Computed values

1. Sc4Ag3Ga (P4/mmm, tetragonal): DFT-PBEsol enthalpy of formation -0.40 eV atom⁻¹